Simulation summary

PBEsol on HSE06 geometries predicts that a sulfur dopant on an oxygen site neighboring a barium dopant on a hafnium site in monoclinic hafnium oxide [#14] (charge -1, spin 1/2, on the O site with 3 Hf at a mean 2.08 Å, about C1 symmetry, nucleus: Ba with 6 O at 2.36 to 2.61 Å and 1 S at 2.97 Å, part of the defect, 2.97 Å from the atom with the most spin) (remark: this charge is never the stable one) has a quadrupole coupling eQVzz/h of ¹³⁷Ba of 102 MHz and a net spin on the atom (in its Voronoi cell) of 0.026 electrons.